indium gallium nitride InGa5N6 in Cm, No. 8 by revPBE => calculated band gap 1.36 eV
lead zirconium oxide PbZrO3 in Amm2, No. 38 by HSE06@PBE => calculated band gap 3.72 eV